crystal & space group & theory & result \\
\hline
tetragonal Zn$_{2}$GeSiN$_{4}$ & I$\bar{4}$2m, No. 121 & r²SCAN & conduction-band effective mass parallel to the ab plane 0.24 m0; m$_{e}$* along c 0.35 m0 \\
tetragonal PtGe$_{4}$ & P4/nbm, No. 125 & r²SCAN & K$_{0}$ 87 GPa \\
C34H30N2NiO12 & P-1 & r²SCAN+rVV10 & V/N 9.6 A^3/atom \\
BaSrCaBr6 & P-31c & r²SCAN+rVV10 & average volume of barium atoms by Bader partitioning 29.1 Å3; average volume of strontium atoms by Bader partitioning 19.4 Å3; average volume of calcium atoms by Bader partitioning 13.7 Å3; average volume of bromine atoms by Bader partitioning 44.8 Å3 \\
rhombohedral CuNbO$_{3}$ & R$\bar{3}$, No. 148 & r²SCAN with spin–orbit coupling & valence-band spin splitting 0.00 meV; valence-band spin-splitting strength α$_{v}$ 0.00 eV Å; conduction-band spin splitting Δ$_{c}$ 0.00 meV; conduction-band spin-splitting coefficient α 0.00 eV Å \\
monoclinic Ca$_{2}$Cu$_{2}$Ag & C2/c, No. 15 & r²SCAN & density of electronic states at ε$_{F}$ 0.39 per eV per atom \\
rhombohedral Mn$_{3}$Ge$_{2}$ & R$\bar{3}$m, No. 166 & r²SCAN & NN Mn–Ge separation 2.53 Å \\
CeNiC2 & Amm2 & r²SCAN & orbital-resolved DOS at E$_{F}$ for Ce 5d (eV⁻¹ per Ce atom) 0.62; orbital-resolved DOS at E$_{F}$ for Ce 4f (eV⁻¹ per Ce atom) 0.50; orbital-resolved DOS at E$_{F}$ for Ni 3d (eV⁻¹ per Ni atom) 0.35; orbital-resolved DOS at E$_{F}$ for C 2p (eV⁻¹ per C atom) 0.12 \\
orthorhombic KGaH$_{4}$ & Pnma, No. 62 & r²SCAN & K$_{0}$ 13 GPa \\
tetragonal Ra$_{2}$BrCl$_{3}$ & P$\bar{4}$m2, No. 115 & r²SCAN+rVV10 & mean Bader effective charge Q$_{B}$ of Ra 1.65 e; mean Bader effective charge Q$_{B}$ of Br -0.79 e; mean Bader effective charge Q$_{B}$ of Cl -0.84 e \\
rhombohedral Sr$_{2}$Zn$_{15}$Ga$_{2}$ & R$\bar{3}$m, No. 166 & r²SCAN & intensity reflection coefficient at 450 nm 74 %; intensity reflection coefficient at 550 nm 72 %; intensity reflection coefficient at 633 nm 71 %; intensity reflection coefficient at 650 nm 70 % \\
orthorhombic ScNiRhPt & Pmmm, No. 47 & r²SCAN & V$_{zz}$(Sc) -0.80 ×10²¹ V/m²; electric field gradient asymmetry η at the scandium nucleus 0.62; Sc NQCC (absolute value) 4.25 MHz; highest nuclear quadrupole resonance frequency of scandium 0.874 MHz; V$_{zz}$(Ni) -1.32 ×10²¹ V/m²; electric field gradient asymmetry η at the nickel nucleus 0.86 \\
trigonal Ni$_{2}$RhZn$_{6}$ & P$\bar{3}$m1, No. 164 & r²SCAN & V$_{zz}$(Ni) 0.30 ×10²¹ V/m²; electric field gradient asymmetry η at the nickel nucleus 0.00; Ni NQCC (absolute value) 1.17 MHz; highest nuclear quadrupole resonance frequency of nickel 0.584 MHz; V$_{zz}$(Rh) -2.35 ×10²¹ V/m²; electric field gradient asymmetry η at the rhodium nucleus 0.00 \\
rhombohedral Ce$_6$S$_{12}$U & R$\bar{3}$ & r²SCAN+rVV10 & magnetic moment per atom 0.32 μ_B/atom \\
orthorhombic CaLaFe$_{2}$O$_{6}$ & Pmn2$_{1}$, No. 31 & r²SCAN+U & elastic stiffness constant C$_{11}$ 275 GPa; elastic stiffness constant C$_{12}$ 120 GPa; elastic stiffness constant C$_{13}$ 136 GPa; elastic stiffness constant C$_{22}$ 259 GPa; elastic stiffness constant C$_{23}$ 124 GPa; elastic stiffness constant C$_{33}$ 293 GPa \\
monoclinic C$_{19}$H$_{17}$N & P2$_{1}$, No. 4 & r²SCAN with spin–orbit coupling & valence-band spin splitting 0.00 meV; conduction-band spin splitting Δ$_{c}$ 0.00 meV \\
monoclinic Ni$_{6}$Rh$_{2}$Zn & C2/m, No. 12 & r²SCAN & density of electronic states at ε$_{F}$ 0.85 per eV per atom \\
C3HAg2N3O3 & C2/c & r²SCAN+rVV10 & ΔE$_{hull}$ 67 meV/atom; cohesive energy E$_{c}$ 5.09 eV/atom; density 4.36 g/cm3 \\
Y5CoTe4 & I4/m & r²SCAN+rVV10 & elastic stiffness constant C$_{16}$ 5.0 GPa \\
trigonal TiCu$_{2}$P$_{2}$ & P$\bar{3}$m1, No. 164 & r²SCAN & V$_{zz}$(Ti) -0.87 ×10²¹ V/m²; electric field gradient asymmetry η at the titanium nucleus 0.00; Ti NQCC (absolute value) 5.21 MHz; highest nuclear quadrupole resonance frequency of titanium 1.12 MHz; V$_{zz}$(Cu) 0.40 ×10²¹ V/m²; electric field gradient asymmetry η at the copper nucleus 0.00 \\
rhombohedral LaCdPO & R$\bar{3}$m, No. 166 & r²SCAN & NN La–O separation 2.34 Å; NN Cd–P separation 2.57 Å \\
monoclinic Tl$_{2}$SnF$_{4}$ & P2$_{1}$/m, No. 11 & r²SCAN & mean Bader effective charge Q$_{B}$ of Tl 0.85 e; mean Bader effective charge Q$_{B}$ of Sn 1.53 e; mean Bader effective charge Q$_{B}$ of F -0.80 e \\
tetragonal SrZrN$_{2}$ & P4/nmm, No. 129 & r²SCAN & average volume of strontium atoms by Bader partitioning 19.1 Å3; average volume of zirconium atoms by Bader partitioning 11.8 Å3; average volume of nitrogen atoms by Bader partitioning 18.6 Å3 \\
Ca2MnVO7 & Cm & r²SCAN+U & computed direct band gap 2.04 eV \\